DFT results

At the DFT-HSE06 level, gallium(III) oxide (No. 160) (-1.5% (0001) biaxial strain, out-of-plane dimension fixed) shows a calculated bandgap of 4.06 eV. Measurements on Ga2O3 (phase not stated) find a band gap of 4.8 eV (native surface oxide on Ga).

At the DFT-PBEsol level, ordered SnS0.5Se0.5 (No. 166) (same cell size and shape as Pb2SSe) shows a calculated bandgap of 0.00 eV.

According to DFT-HSE06, TaW2Si6 (No. 69) has a calculated bandgap of 0.00 eV.

According to r2SCANh, zinc metatitanate (No. 161) (same cell size and shape as ZnSnO3) has a calculated bandgap of 4.24 eV. In the lab, unstrained ZnTiO3 (R-3) shows a band gap of 3.06 eV.